First-principles data

At the rev-vdW-DF2 level, the (010) facet of orthorhombic SnSeTe (Pnma, No. 62) (8.0-Å-thick slab) shows a conduction band minimum below the vacuum level of 4.62 eV.
At the PBEsol level, a slab model of the (111) surface of YbSn3 (approx. thickness 11 Å, Pb instead of the outermost Sn) (remark: doubtful) shows a density of states within about 0.2 eV of the Fermi energy of 0.449 states/eV per atom.